| Crystal | Space group | System | Theory | Remark | Result |
|---|---|---|---|---|---|
| SrMoF6 | I4/m, No. 87 | +2% uniaxial strain along [110] | optB88-vdW | - | density of states within about 0.2 eV of the Fermi level 0.891 states/eV per atom; spin polarisation near the Fermi level 100 %; largest spin moment on one atom 1.710 μB |
| HfTaGe4 | C2/m, No. 12 | - | LDA | - | density of states within about 0.2 eV of the Fermi level 0.444 states/eV per atom |
| PbGe3 | P-4m2, No. 115 | - | HSE06 | - | density of states within about 0.2 eV of the Fermi level 0.050 states/eV per atom |
| FeB-type HfSi | - | +1% biaxial strain in the (100) plane | PBEsol | - | density of states within about 0.2 eV of the Fermi level 0.220 states/eV per atom; energy relative to the unstrained cell 2.934 meV/atom; mean in-plane stress, positive in tension 2.825 GPa |
| HfAu2Zn | Fm-3m | - | r²SCAN | - | density of states within about 0.2 eV of the Fermi level 0.395 states/eV per atom; mean Fermi velocity 7.622 10⁵ m/s; Drude plasma energy (mean over directions) 6.147 eV; resistivity times mean free path, ρλ (mean over directions) 11.12 10⁻¹⁶ Ω m² |
| VAu3 | P4/mmm | - | PBEsol | not the ground state; doubtful | density of states within about 0.2 eV of the Fermi level 0.845 states/eV per atom; mean Fermi velocity 4.044 10⁵ m/s; shear modulus (Hill average) 45.35 GPa; Young's modulus (Hill average) 125.7 GPa; elastic constant C11 241.1 GPa; elastic constant C12 147.4 GPa |
| V3Zn | Cmmm, No. 65 | - | r²SCAN | - | density of states within about 0.2 eV of the Fermi level 0.957 states/eV per atom; mean Fermi velocity 3.257 10⁵ m/s; Drude plasma energy (mean over directions) 5.202 eV; resistivity times mean free path, ρλ (mean over directions) 7.946 10⁻¹⁶ Ω m² |
| HfZrTi2P2 | I4mm | - | PBEsol | - | density of states within about 0.2 eV of the Fermi level 0.502 states/eV per atom; shear modulus (Hill average) 94.91 GPa; Young's modulus (Hill average) 239.3 GPa; elastic constant C11 250.2 GPa; elastic constant C12 147.8 GPa; elastic constant C13 94.68 GPa |
| PdSn | P63/mmc, No. 194 | - | PBEsol | - | density of states within about 0.2 eV of the Fermi level 0.455 states/eV per atom; mean Fermi velocity 8.625 10⁵ m/s |
| Ba2Rh2Zn | R-3m | -2.4% biaxial strain in the (0001) plane | optB88-vdW | - | density of states within about 0.2 eV of the Fermi level 1.024 states/eV per atom |
| ZrRu2Si2 | I4/mmm, No. 139 | on the lattice of ZrNi2Si2 | PBEsol | - | density of states within about 0.2 eV of the Fermi level 0.650 states/eV per atom; Drude plasma energy (mean over directions) 6.157 eV; Drude plasma energy (in the basal plane) 5.615 eV; Drude plasma energy (along c) 7.118 eV; resistivity times mean free path, ρλ (mean over directions) 7.566 10⁻¹⁶ Ω m²; resistivity times mean free path, ρλ (in the basal plane) 8.569 10⁻¹⁶ Ω m² |
| ScPt2Sn | I4/mmm | - | rev-vdW-DF2 | - | density of states within about 0.2 eV of the Fermi level 0.526 states/eV per atom; mean Fermi velocity 6.046 10⁵ m/s |
| MgAg3B | P63/mmc, No. 194 | - | r²SCAN | - | density of states within about 0.2 eV of the Fermi level 0.152 states/eV per atom |
| YCu3P2 | P-3m1, No. 164 | - | PBEsol | - | density of states within about 0.2 eV of the Fermi level 0.088 states/eV per atom; elastic constant C11 244.7 GPa; elastic constant C12 103.5 GPa; elastic constant C13 78.90 GPa; elastic constant C33 179.2 GPa; elastic constant C44 35.28 GPa |
| TaW2Ru2 | I4/mmm, No. 139 | - | HSE06 | - | density of states within about 0.2 eV of the Fermi level 0.697 states/eV per atom |
| WCu3 | Pm-3m, No. 221 | on the lattice of WRu3 | r²SCAN | - | density of states within about 0.2 eV of the Fermi level 1.046 states/eV per atom; mean Fermi velocity 2.418 10⁵ m/s; spin polarisation near the Fermi level -61.54 %; largest spin moment on one atom 1.179 μB; Drude plasma energy (mean over directions) 4.052 eV; resistivity times mean free path, ρλ (mean over directions) 10.32 10⁻¹⁶ Ω m² |
| TaRh2Ga | I4/mmm, No. 139 | on the lattice of HfRh2Ga | PBEsol | - | density of states within about 0.2 eV of the Fermi level 0.689 states/eV per atom; mean Fermi velocity 2.883 10⁵ m/s; Drude plasma energy (along c) 4.671 eV; resistivity times mean free path, ρλ (mean over directions) 14.99 10⁻¹⁶ Ω m²; resistivity times mean free path, ρλ (along c) 9.962 10⁻¹⁶ Ω m² |
| NiAs-type NbS | P63/mmc, No. 194 | - | r²SCAN | - | density of states within about 0.2 eV of the Fermi level 0.651 states/eV per atom; mean Fermi velocity 5.575 10⁵ m/s |
| TiTaMnNi | F-43m, No. 216 | +1% biaxial strain in the (001) plane, other dimensions held | HSE06 | - | density of states within about 0.2 eV of the Fermi level 0.861 states/eV per atom; mean Fermi velocity 3.372 10⁵ m/s; energy relative to the unstrained cell 3.749 meV/atom; mean in-plane stress, positive in tension 4.400 GPa |
| ordered CdGe0.5Si0.5As2 | I-42m, No. 121 | - | PBEsol | - | density of states within about 0.2 eV of the Fermi level 0.181 states/eV per atom |
| LaAgBi2 | P4/nmm, No. 129 | - | HSE06 | - | density of states within about 0.2 eV of the Fermi level 0.245 states/eV per atom; shear modulus (Hill average) 26.91 GPa; Young's modulus (Hill average) 69.92 GPa; elastic constant C11 97.56 GPa; elastic constant C12 41.97 GPa; elastic constant C13 48.78 GPa |
| V2Co3Ni | Cmmm | at 5 GPa | WC | - | density of states within about 0.2 eV of the Fermi level 1.136 states/eV per atom |
| CaNiRuSi2 | I-4m2, No. 119 | on the lattice of CaPdRuSi2 | rSCAN | - | density of states within about 0.2 eV of the Fermi level 0.454 states/eV per atom |
| CrB-type YGe | - | -1.2% uniaxial strain along [100] | MS-B86bl | - | density of states within about 0.2 eV of the Fermi level 0.495 states/eV per atom; mean Fermi velocity 4.695 10⁵ m/s; energy relative to the unstrained cell 1.216 meV/atom; uniaxial stress, positive in tension -1.322 GPa |